Formula	Space group	Method	Result	experiment
Ca2YbNbO6	No. 7	DFT (r2SCAN)	site-resolved magnetic moment (Yb) 0.93 Bohr magnetons	-
Rb2UPuS4	No. 10	r²SCAN+rVV10	site-resolved magnetic moment (U) 2.49 Bohr magnetons; site-resolved magnetic moment (Pu) 4.86 Bohr magnetons	-
NaTl2IrO6	No. 146	DFT (r2SCAN)	site-resolved magnetic moment (Ir) 0.84 Bohr magnetons	-
LiFeAlF6	No. 102	r²SCAN+U	site-resolved magnetic moment (Fe) 3.48 Bohr magnetons	-
RbPu3I8	No. 166	r²SCAN+rVV10	site-resolved magnetic moment (Pu) 5.43 Bohr magnetons	-
ScMnB4	No. 191	DFT (r2SCAN)	site-resolved magnetic moment (Sc) -0.10 Bohr magnetons; site-resolved magnetic moment (Mn) 2.77 Bohr magnetons	-
Cs2MoF7	No. 15	r²SCAN+U	site-resolved magnetic moment (Mo) 0.56 Bohr magnetons	-
Rb4PaNp3Te8	R-3m	r²SCAN+rVV10	site-resolved magnetic moment (Pa) 1.42 Bohr magnetons; site-resolved magnetic moment (Np) 3.90 Bohr magnetons	-
MnRhAsO6	No. 163	r²SCAN+U	site-resolved magnetic moment (Mn) 3.85 Bohr magnetons; site-resolved magnetic moment (Rh) -0.53 Bohr magnetons; site-resolved magnetic moment (O) -0.11 Bohr magnetons	-
V6AuSi	Pm-3	DFT (r2SCAN)	site-resolved magnetic moment (V) 0.38 Bohr magnetons; site-resolved magnetic moment (Au) 0.10 Bohr magnetons	-
CuAmSe2	No. 156	DFT (r2SCAN)	site-resolved magnetic moment (Cu) -0.11 Bohr magnetons; site-resolved magnetic moment (Am) 6.06 Bohr magnetons	-
RbCu2UBr8	No. 2	r²SCAN+U	site-resolved magnetic moment (Cu) -0.28 Bohr magnetons; site-resolved magnetic moment (U) 1.95 Bohr magnetons	-
Li4ScUO6	No. 5	r²SCAN+U	site-resolved magnetic moment (U) 0.88 Bohr magnetons	-
RbGdCuTe3	No. 63	r²SCAN+rVV10	site-resolved magnetic moment (Gd) 7.02 Bohr magnetons; site-resolved magnetic moment (Cu) -0.05 Bohr magnetons	-
ZrRu4Zn2Ge	No. 123	DFT (r2SCAN)	site-resolved magnetic moment (Zr) -0.05 Bohr magnetons; site-resolved magnetic moment (Ru) 0.28 Bohr magnetons	-
Mn2CoZn	P4mm	DFT (r2SCAN)	site-resolved magnetic moment (Co) 1.53 Bohr magnetons	-
KTl2CrCl6	No. 14	r²SCAN+U+rVV10	site-resolved magnetic moment (Cr) 2.73 Bohr magnetons	-
C4H10Cl2FeN2	No. 15	r²SCAN+rVV10	site-resolved magnetic moment (Fe) 3.42 Bohr magnetons; site-resolved magnetic moment (Cl) 0.07 Bohr magnetons	-
FeCo3	No. 221	DFT (r2SCAN)	site-resolved magnetic moment (Fe) 2.92 Bohr magnetons; site-resolved magnetic moment (Co) 1.90 Bohr magnetons	-
V2Co3Rh3	No. 47	DFT (r2SCAN)	site-resolved magnetic moment (V) -1.12 Bohr magnetons	-
Cr2FeIr9	No. 123	DFT (r2SCAN)	site-resolved magnetic moment (Cr) 2.14 Bohr magnetons; site-resolved magnetic moment (Fe) 3.24 Bohr magnetons	-
L12 Fe3Al	Pm-3m	DFT (r2SCAN)	site-resolved magnetic moment (Fe) 2.58 Bohr magnetons; site-resolved magnetic moment (Al) -0.18 Bohr magnetons	Fe3Al (Fm-3m): ordered moment 2.2 μB (for Fe, Fe site with eight Fe neighbours)
PbFe(TeO3)2	No. 15	r²SCAN+U+rVV10	site-resolved magnetic moment (Fe) 3.32 Bohr magnetons	-
Y2NiPt2	No. 71	DFT (r2SCAN)	site-resolved magnetic moment (Ni) 0.39 Bohr magnetons; site-resolved magnetic moment (Pt) 0.03 Bohr magnetons	-
FeNi4Cu2	No. 12	DFT (r2SCAN)	site-resolved magnetic moment (Fe) 3.10 Bohr magnetons; site-resolved magnetic moment (Cu) 0.04 Bohr magnetons	-
CuRuO3	No. 204	DFT (r2SCAN)	site-resolved magnetic moment (Ru) 1.02 Bohr magnetons; site-resolved magnetic moment (O) 0.12 Bohr magnetons	-
TiV3Ru4	No. 47	DFT (r2SCAN)	site-resolved magnetic moment (Ti) 0.05 Bohr magnetons	-
NiPt2	No. 71	DFT (r2SCAN)	site-resolved magnetic moment (Ni) 1.00 Bohr magnetons; site-resolved magnetic moment (Pt) 0.41 Bohr magnetons	-
TiV2Rh	No. 216	DFT (r2SCAN)	site-resolved magnetic moment (Ti) 0.07 Bohr magnetons; site-resolved magnetic moment (Rh) 0.10 Bohr magnetons	-
Na3AmTa4O12	No. 38	DFT (r2SCAN)	site-resolved magnetic moment (Am) 6.17 Bohr magnetons	-
C14H13CoNO7	P-1	r²SCAN+rVV10	site-resolved magnetic moment (Co) 2.59 Bohr magnetons	-
Rb3Sc2CrTe6	C2/m	r²SCAN+rVV10	site-resolved magnetic moment (Cr) 3.23 Bohr magnetons	-